With GGA-PBEsol, we obtain for Bi3Ga4P [R3m] a formation energy per atom of 0.03 eV/atom.